Within r2SCAN+rVV10//rev-vdW-DF2, the reaction CH2NH2* → CH2NH* + H* on Al/Ru-terminated RuAl(110) (remark: not checked against measurements; the slab's lower magnetic state isn't used) is found to have a reaction energy with each species adsorbed separately of -0.62 eV.
Within r2SCAN+rVV10//rev-vdW-DF2, BH3* → BH2* + H* on Mo(110) precovered with 4.5 N(CH3)2/nm² (slab area 1.12 × 10⁻¹⁴ cm² per cell) (remark: not checked against measurements; the layer rearranges into a higher form than its reference, and a lower one may exist) is found to have a reaction energy with each species adsorbed separately of -0.38 eV.
Within RPBE//r2SCAN+rVV10, the etch step (*Ge)(*GeH)2GeF + F2(g) → (*GeH)2GeF2 + *GeF (F2 breaking the Ge-Ge back bond) on H-covered Ge(110) with one adatom bound to each topmost Ge (simulation box with 1.36 nm² in-plane area) (remark: not checked against measurements) is found to have a relative energy of the product (separated reactants = 0) of -5.56 eV.
Within optB88-vdW//rev-vdW-DF2, the reaction cyclo[C(CH3)(SiH3)CHCHCHCH]* → (MeCp)* + SiH3* on Si-terminated HfSi(210) (axes b < c < a) (remark: not checked against measurements) is found to have a reaction energy with each species adsorbed separately of -0.78 eV.
the reaction cyclo[CH2CH2CH2CH2CH2]* → cyclo[CH2CH2CH2CH2CH]* + H* on Rh(100) was studied in optB88-vdW//rev-vdW-DF2 (remark: not checked against measurements), where its reaction energy with each species adsorbed separately equals -0.02 eV.
the loss of one H atom from adsorbed CCCH2O to the Ir(100) surface, leaving CCCHO* and H* was studied in r2SCAN+rVV10//rev-vdW-DF2 (remark: not checked against measurements), where its reaction energy with each species adsorbed separately equals -0.47 eV.
Within RPBE//rev-vdW-DF2, the reaction HI* → H* + I* on Al/Co-terminated CoAl(110) precovered with 3.3 I per nm² (0.91 nm² cell) (remark: not checked against measurements) is found to have a reaction energy with each species adsorbed separately of -2.38 eV.
The reaction N2H4(g) → N2H3* + H* (dissociative adsorption; N2H3 goes to the In rest atom and H to the In adatom) at an adatom and the nearest rest atom (bare In and bare In) on InN(0001)-(2×2)-In_ad, clean surface (slab model with a 1.30 nm² lateral cell) was studied in HSE06-D3(BJ)//r2SCAN+rVV10 (remark: not checked against measurements; its electronic state is in doubt), where its product energy referenced to the separated reactants equals -1.15 eV.
the reaction ZrCp2Cl2* → ZrCp2Cl* + Cl* on Si-terminated ZrSi2(021) (axes c < a < b) was studied in RPBE//rev-vdW-DF2 (remark: this method puts whole depositions too far uphill), where its reaction energy with each species adsorbed separately equals -0.51 eV.
The reaction B-O + H2 → B-H + H-O of one molecule with one B-O bond in B-doped silica glass with B/Si = 4/15 (simulated as Si30B8O72) (one representative bond, r = 1.36 Å, attacked atom B (neighbors O ×3), leaving atom O (neighbors B ×1, Si ×1, bond angle 125°)) was studied in r2SCAN on r2SCAN+rVV10 geometries (remark: the same calculation in r2SCAN+rVV10 missed its lab check on reaction energies; the glass is a bond-switching model; the attacked bond doesn't fully break), where its energy change on reaction, starting from the free gas and the gas-free glass (negative when favoured) equals 0.99 eV.
cyclo[CCH2CH2CHCHCH2CH2CH](ads) → cyclo[CCH2CHCHCHCH2CH2CH](ads) + H(ads) over Al/Cu-terminated θ-CuAl2(101) was studied in RPBE//rev-vdW-DF2 (remark: not checked against measurements), where its reaction energy with each species adsorbed separately equals 0.51 eV.
Within RPBE//rev-vdW-DF2, CH3CH2I* → CH3CHI* + H* on Ru(0001) precovered with 5.9 CH3/nm² (slab area 1.02 × 10⁻¹⁴ cm² per cell) (remark: not checked against measurements; an adsorbed state may be short-lived) is found to have a reaction energy with each species adsorbed separately of 0.74 eV.
the reaction SiH2I2* → SiH2I* + I* on Si-terminated MnP-type RhSi(011) (axes b < a < c) precovered with 4.4 PF3 per nm² (1.58 nm² cell) was studied in optB88-vdW//rev-vdW-DF2 (remark: not checked against measurements), where its reaction energy with each species adsorbed separately equals -0.19 eV.
Within optB88-vdW//rev-vdW-DF2, the splitting of surface-bound Si3H8 into adsorbed SiH3SiHSiH3 and one hydrogen adatom on the silicon-terminated (111) face of CoSi2 precovered with 9.0 chlorine atoms per square nanometer (slab area 1.12 × 10⁻¹⁴ cm² per cell) (remark: not checked against measurements; the surface itself rearranges; the layer rearranges into a higher form than its reference, and a lower one may exist; may include a further rebuilding of the surface) is found to have a reaction energy with each species adsorbed separately of 1.27 eV.
AlI3_ads + CuCl_ads → AlClI3_ads + Cu_ads on mixed Al/Cu-terminated η2-CuAl(001) (b < c < a) was studied in optB88-vdW//rev-vdW-DF2 (remark: this method puts whole depositions too far uphill), where its reaction energy with each species adsorbed separately equals 0.22 eV.
Within HSE06-D3(BJ)//r2SCAN+rVV10 with a ωB97M-V cluster correction, the etch step (*Si)SiF3 + F(g) → *Si• + SiF4(g) (F• breaking the last Si-Si back bond) on Si(111) with every top Si atom bearing a single H (periodic surface cell, 1.15 nm² in area) (remark: not checked against measurements; its electronic state is in doubt) is found to have a reaction energy from the separated reactants to the adsorbed products, before desorption of -3.85 eV and a reaction energy of the product desorption step of 0.24 eV.
Within rev-vdW-DF2, NiCl2* → NiCl* + Cl* on the Ni-terminated δ-Ni2Si(100) surface (b < a < c setting) with 13.4 Si/nm² preadsorbed (slab area 1.05 × 10⁻¹⁴ cm² per cell) (remark: this method puts whole depositions too far uphill; the surface itself rearranges; it may split as it lands) is found to have a reaction energy with each species adsorbed separately of -0.64 eV.
Within r2SCAN+rVV10//rev-vdW-DF2, SiHCl3* → SiHCl2* + Cl* on Ni/Si-terminated NiSi(111) with 1.3 iPr-amd per nm² (1.54 nm² cell, iPr-amd: N,N'-diisopropylacetamidinate) (remark: not checked against measurements) is found to have a reaction energy with each species adsorbed separately of -1.51 eV.
Within r2SCAN+rVV10//rev-vdW-DF2, AlH(CH3)2* → Al(CH3)2* + H* on the Al-terminated NiAl(100) surface (remark: this method puts whole depositions too far uphill) is found to have a reaction energy with each species adsorbed separately of -0.07 eV.
The reaction O-H* + O-TaCl4* → (O)2TaCl3* + HCl (later ligand exchange; following O-H* + TaCl5 → O-TaCl4* + HCl; the grafted Ta is bonded to one O and one OH of the surface) on amorphous InGaZnO4 with 6.9 OH per nm² (1.16 nm² cell) was studied in HSE06-D3(BJ)//r2SCAN+rVV10 (remark: not checked against measurements; one patch of a glass that a learned potential made), where its energy of reaction including desorption of the gaseous product equals 0.88 eV, its surface reaction energy before desorption of the gaseous product equals 0.63 eV and its energy cost of releasing the product molecule from the surface into the gas phase equals 0.25 eV.
the reaction Si3H8* → SiH3SiH2* + SiH3* on Si-terminated PtSi(011) (axes b < a < c) precovered with 5.1 F per nm² (1.58 nm² cell) was studied in r2SCAN+rVV10//rev-vdW-DF2 (remark: not checked against measurements; it may split as it lands), where its reaction energy with each species adsorbed separately equals -0.43 eV.
Within r2SCAN+rVV10//rev-vdW-DF2, the reaction Pt(cod)* → Pt(cyclo[CH2CH2CHCHCH2CHCHCH])* + H* on Pt(111) (cod: 1,5-cyclooctadiene) (remark: this method puts whole depositions too far uphill) is found to have a reaction energy with each species adsorbed separately of 0.07 eV.
The reaction O-H* + SiCl4 → O-SiCl3* + HCl (first ligand exchange) on hydroxylated wurtzite ZnO (0001) bearing 5.6 bridging OH/nm² (simulation box cross-sectional area: 1.08 nm2) was studied in HSE06-D3(BJ)//r2SCAN+rVV10 (remark: not checked against measurements; other bonds change too; the polar slab has an unscreened field), where its net energy change from isolated reactants to isolated products equals -1.23 eV.
SiH2Cl* → SiHCl* + H* on Si/Ti-terminated Ti5Si3(0001) was studied in rev-vdW-DF2 (remark: not checked against measurements; the program warned about an electronic state), where its reaction energy with each species adsorbed separately equals -0.84 eV.